Simulation summary

amorphous SiO2 with 4.1 OH per nm², tricarbonyl(trimethylenemethane)ruthenium adsorbed on a full inhibitor layer of CF3COOH (bound by CF3COOH + OH* → C2O2F3* + H2O; 3.4 per nm²), less one molecule per cell,, 1.45 nm² cell by transition-state theory on ωB97M-V//r2SCAN+rVV10 (remark: not checked against measurements; one patch of a glass that a learned potential made; the slab has a lower form; with estimated vibrations) => Arrhenius activation energy for molecular desorption (250 °C) 0.56 eV, log10 of the molecular desorption rate constant in s⁻¹ at 150 °C 10.8, log10 of the molecular desorption rate constant in s⁻¹ at 250 °C 12.2, log10 of the molecular desorption rate constant in s⁻¹ at 350 °C 13.0